At the HSE06+rVV10 on r2SCAN+rVV10 geometries level, one Ru atom on suspended single-layer 1H-WSe₂ containing one W vacancy (remark: not checked against measurements; the saddle is unconfirmed; a trap on the path costs more to leave; from below, a trap on the path costs more to leave; leaving the opening costs more) shows an Eb(top→bottom) through the sheet, referenced to the landing site of 0.36 eV and an activation energy for passing through the sheet from below, starting from the landing site of 0.36 eV.
At the rev-vdW-DF2 on r2SCAN+rVV10 geometries level, one Sb atom on free-standing monolayer 1H-MoS2 with O in place of both S atoms of one column (remark: not checked against measurements; the saddle is unconfirmed; assumes that the spin changes freely) shows a barrier to cross the sheet from its landing position of 5.86 eV.
According to HSE06+rVV10 on r2SCAN+rVV10 geometries, one Mn atom on suspended single-layer 1T-PtS₂ with a closest-spaced pair of V_S, one per face (remark: not checked against measurements; the empty opening is metastable; a trap on the path costs more to leave; leaving the opening costs more) has a barrier to cross the sheet from its landing position of 1.40 eV.
According to r2SCAN+rVV10, one Mo atom on free-standing pristine graphene (remark: not checked against measurements; assumes that the spin changes freely) has a barrier to cross the sheet from its landing position of 7.32 eV.
At the r2SCAN+rVV10 level, one W atom on a free-standing trigonal-prismatic (1H) MoSe₂ monolayer missing one Se atom from its upper face (remark: not checked against measurements; assumes that the spin changes freely) shows an Eb(top→bottom) through the sheet, referenced to the landing site of 3.81 eV and an activation energy for passing through the sheet from below, starting from the landing site of 2.48 eV.
At the RPBE on r2SCAN+rVV10 geometries level, one Ir atom on free-standing monolayer h-BN with a single B vacancy, at 2% biaxial tension (remark: not checked against measurements; leaving the opening costs more) shows a barrier to cross the sheet from its landing position of 1.91 eV.
According to RPBE on r2SCAN+rVV10 geometries, an Pt adatom on a free-standing 1H-MoS₂ monolayer with a single top-side S vacancy, biaxially stretched by 6% (remark: not checked against measurements) has an Eb(top→bottom) through the sheet, referenced to the landing site of 2.50 eV and an activation energy for passing through the sheet from below, starting from the landing site of 0.45 eV.
According to r2SCAN+rVV10 on rev-vdW-DF2 geometries, one molybdenum atom on an unsupported, defect-free monolayer of 1H-TaS₂ (remark: not checked against measurements; a trap on the path costs more to leave; noisy, as this method makes the sheet falsely magnetic) has a barrier to cross the sheet from its landing position of 2.41 eV.
At the rev-vdW-DF2 level, one Ga atom on free-standing monolayer 1H-TaS2 with one S vacancy in the upper face (remark: not checked against measurements) shows an Eb(top→bottom) through the sheet, referenced to the landing site of 3.35 eV and an activation energy for passing through the sheet from below, starting from the landing site of 3.54 eV.
According to rev-vdW-DF2 on r2SCAN+rVV10 geometries, single Ga atom on freestanding 1H-MoS₂ monolayer with two adjacent S column vacancies (four S atoms missing) (remark: not checked against measurements; leaving the opening costs more) has a barrier to cross the sheet from its landing position of 1.56 eV.
At the r2SCAN+rVV10 level, one Na atom on free-standing 1H-MoS₂ single layer with one column of S (upper and lower) substituted by O (remark: not checked against measurements) shows a barrier to cross the sheet from its landing position of 7.22 eV.
At the r2SCAN+rVV10 level, isolated Li atom on a suspended pristine 1T-HfSe₂ monolayer (remark: not checked against measurements; may not be converged) shows a barrier to cross the sheet from its landing position of 3.41 eV.
At the r2SCAN+rVV10 level, one In atom on free-standing pristine graphene (remark: not checked against measurements) shows a barrier to cross the sheet from its landing position of 11.90 eV.
At the r2SCAN+rVV10 level, one Zn adatom on unsupported monolayer graphene bearing a divacancy in the 555-777 configuration (remark: not checked against measurements) shows a barrier to cross the sheet from its landing position of 4.66 eV.
At the RPBE on r2SCAN+rVV10 geometries level, one platinum atom on an unsupported, defect-free monolayer of 1H-MoTe₂ (remark: not checked against measurements; a trap on the path costs more to leave) shows a barrier to cross the sheet from its landing position of 0.90 eV.
According to rev-vdW-DF2 on r2SCAN+rVV10 geometries, one Y atom on free-standing monolayer 1H-WS2 with a vacancy of one W and three of its S neighbours (cut from the upper face) (remark: not checked against measurements; leaving the opening costs more) has an Eb(top→bottom) through the sheet, referenced to the landing site of 0.73 eV, an activation energy for passing through the sheet from below, starting from the landing site of 0.31 eV and a trans-sheet penetration energy barrier measured from the deepest adsorption or binding site of 0.91 eV.
At the RPBE on r2SCAN+rVV10 geometries level, a lone Al atom on a free-standing graphene membrane with a 21.8° tilt grain boundary consisting of pentagons and heptagons (remark: not checked against measurements) shows a barrier to cross the sheet from its landing position of 5.15 eV.
At the r2SCAN+rVV10 level, lone indium atom on a free-standing one-layer 1H-MoSe₂ membrane with one vacant Se column (two Se atoms missing) (remark: not checked against measurements; the top is a crossing of two electronic states) shows a barrier to cross the sheet from its landing position of 2.62 eV.
At the r2SCAN+rVV10 level, an isolated Cd atom on unsupported graphene with a divacancy whose rim has 4 C sites occupied by N (remark: not checked against measurements; leaving the opening costs more) shows a barrier to cross the sheet from its landing position of 0.72 eV.
According to rev-vdW-DF2 on r2SCAN+rVV10 geometries, one Bi atom on free-standing monolayer 1T-ZrS2 with two S vacancies, one in each face and as close as they can be (remark: not checked against measurements; may not be converged; the empty opening is metastable; leaving the opening costs more) has a barrier to cross the sheet from its landing position of 1.65 eV.
At the RPBE on r2SCAN+rVV10 geometries level, single Mo adatom on a defect-free, free-standing h-BN monolayer (remark: not checked against measurements; assumes that the spin changes freely) shows a barrier to cross the sheet from its landing position of 4.94 eV.
According to rev-vdW-DF2 on r2SCAN+rVV10 geometries, lone scandium atom on a free-standing one-layer 1H-WSe₂ membrane with one vacant Se column (two Se atoms missing) (remark: not checked against measurements) has a barrier to cross the sheet from its landing position of 2.89 eV.
At the HSE06+rVV10 on r2SCAN+rVV10 geometries level, Nb single atom on freestanding 1H-MoS₂ (monolayer) with a 21.8° tilt grain boundary of 5-7 dislocation cores and Mo-Mo bonds (remark: not checked against measurements; leaving the opening costs more) shows a barrier to cross the sheet from its landing position of 1.01 eV.
According to rev-vdW-DF2 on r2SCAN+rVV10 geometries, one Mn atom on free-standing monolayer 1T-ZrS2 with one S vacancy in the upper face (remark: not checked against measurements) has an Eb(top→bottom) through the sheet, referenced to the landing site of 1.45 eV and an activation energy for passing through the sheet from below, starting from the landing site of 2.17 eV.